Calculated properties

At the TASK level, an As vacancy near the interface of Al2O3 on As-terminated In0.5Ga0.5As(001) (6.8 Å into the In0.5Ga0.5As from interface 1, the upper As-terminated (001) face of In0.5Ga0.5As against Al2O3, at a site bonded to 2 Ga + 2 In) (remark: one site in one model; a metastable level in HSE06; the defect moves or rebonds away from this site; includes a wider rearrangement of the stack; not converged with the cell's size; the same calculation in HSE06 missed its lab check) shows a Fermi level position above the In0.5Ga0.5As VBM where the stable charge state changes between -2 and -3 of 0.67 eV.
According to HSE06, a Ga vacancy near the interface of pseudomorphic In0.5Ga0.5As on InP(001) (2.3 Å into the In0.5Ga0.5As from interface 1, at a site bonded to 4 As) (remark: one site in one model; one charge is only metastable; this method missed its lab check) has a Fermi level position above the In0.5Ga0.5As VBM where the stable charge state changes between -2 and -3 of 0.56 eV, a CTL (-2/-3) depth below the In0.5Ga0.5As CBM of -0.05 eV, a Fermi level position above the InP VBM where the stable charge state changes between -2 and -3 of 1.03 eV and a CTL (-2/-3) depth below the InP CBM of 0.29 eV.